When a full inhibitor layer of aniline (bound by aniline + OH* → C6H6N* + H2O) on native cobalt oxide, modelled as wurtzite CoO(0001) with 5.7 bridging OH/nm² (1.40 nm² supercell, coverage of 3.6 molecules/nm²) is calculated with optB88-vdW//r²SCAN+rVV10 (remark: r2SCAN+rVV10 missed its lab check on layers' densities and losses; the layer with a gap isn't in its best packing; this method nearly closes the oxide's gap), the reaction energy of putting back the most weakly held molecule is -0.31 eV.
When a full inhibitor layer of aniline (bound by aniline → C6H6N* + H*, opening a bond of the surface) on methylated a-SiO2 representing SiOCH, with surface densities of 2.8 nm⁻² for Si-CH3 and 1.4 nm⁻² for OH (1.45 nm² supercell, coverage of 4.1 molecules/nm²) is calculated with optB88-vdW//r²SCAN+rVV10 (remark: r2SCAN+rVV10 missed its lab check on layers' densities and losses; one patch of a glass that a learned potential made; sensitive to the site; the layer with a gap isn't in its best packing; the slab may have a lower form; this layer may not form), the reaction energy of putting back the most weakly held molecule is -0.75 eV.
We ran RPBE//r²SCAN+rVV10 on a full inhibitor layer of chlorotrimethylsilane (bound by SiMe3Cl → SiC3H8Cl* + ½ H2) on bare (0001) face of ruthenium (1.57 nm² supercell, coverage of 1.9 molecules/nm²) (remark: r2SCAN+rVV10 missed its lab check on layers' densities and losses; a denser layer of further products may form; a molecule has in effect broken; another form might fill its gaps; other bonds change too) and found that its reaction energy of putting back the most weakly held molecule is 1.97 eV.